Calculated properties

formula; space group; system; theory; remark; defect formation energy [eV]
InAl4AsSb4; R3m; neutral vacancy on the antimony sublattice (site 2 of 4), 70 atoms per supercell, pure elements as reference; r2SCAN+D3(BJ); doubtful: it includes the strain energy of another functional's geometry; 3.27
Pt5S4Se3Te3; P3m1; neutral tellurium-on-selenium antisite defect (site 1 of 3), 45 atoms per supercell, pure elements as reference; HSE06+D3(BJ); doubtful: it includes the strain energy of another functional's geometry; 0.00